Simulation summary

With r2SCAN meta-GGA, we obtain for Mg2HfZn3 (space group P4/mmm) a ρ × λ parallel to the c axis of 19.77 10⁻¹⁶ Ω m². Calculations on RuNi (space group P3m1) with GGA-PBEsol yield a ρ × λ parallel to the c axis of 8.708 10⁻¹⁶ Ω m². Calculations on tantalum diarsenide (TaAs₂) (space group P4/nmm) with GGA-PBEsol yield a ρ × λ parallel to the c axis of 29.36 10⁻¹⁶ Ω m². With r2SCAN meta-GGA, we obtain for Pd₅Ag (space group P4/mmm) a ρ × λ parallel to the c axis of 13.64 10⁻¹⁶ Ω m². Calculations on PtAlSi (space group P4/nmm) with r2SCAN meta-GGA yield a ρ × λ parallel to the c axis of 15.73 10⁻¹⁶ Ω m². Calculations on La₂Al₃Ge (space group P-6m2) (in the Sr₂Al₃Ge lattice) with r2SCAN meta-GGA yield a ρ × λ parallel to the c axis of 30.98 10⁻¹⁶ Ω m². Calculations on SrAlSi (space group I4₁md) (in the SrGaSi lattice) with GGA-PBEsol (remark: doubtful) yield a ρ × λ parallel to the c axis of 19.52 10⁻¹⁶ Ω m². Calculations on TiCuAl (space group P4/nmm) (on the lattice of VCuAl) with r2SCAN meta-GGA yield a ρ × λ parallel to the c axis of 16.88 10⁻¹⁶ Ω m². Calculations on TaNb₂Au₃ (space group P4/mmm) (in the TaNb₂Rh₃ lattice) with GGA-PBEsol yield a ρ × λ parallel to the c axis of 16.19 10⁻¹⁶ Ω m². With GGA-PBEsol, we obtain for LaSi2 (space group P63mc) a ρ × λ parallel to the c axis of 21.21 10⁻¹⁶ Ω m². With r2SCAN meta-GGA, we obtain for Sc4HfAg (space group P4/mmm) a ρ × λ parallel to the c axis of 23.10 10⁻¹⁶ Ω m². With r2SCAN meta-GGA, we obtain for InZnGaAl2 (space group I4mm) a ρ × λ parallel to the c axis of 15.48 10⁻¹⁶ Ω m².